DFT results

When TiNi₂Cu (Pmmn, no. 59) is calculated with DFT-PBEsol, the ΔHf is -0.4 eV/atom.
We ran hybrid DFT (HSE06) on In₄Al₄Se₃S₅ (Pm, no. 6) (remark: doubtful: it includes the strain energy of another functional's geometry) and found that its ΔHf is -0.8 eV/atom.